Computed values

A surface Ir atom (bonded to 9 Ir, and to Cl and Mo of the adsorbate; 0.1 Å above the adsorbate-free surface's top heavy atom; one of 2 alike) beside intact adsorbed MoCl5 on adsorbate-free Ir(111) (coverage 0.98 per nm²) was studied in RPBE ΔSCF on r2SCAN+rVV10 geometries (remark: its lab check passed, but had no case like this; may be in another magnetic state), where its Ir 4f7/2 core-level binding energy (CLBE, Fermi-level reference, aligned to one measured peak) equals 60.52 eV and its Ir 4f7/2 core-level shift with respect to the substrate line equals -0.29 eV.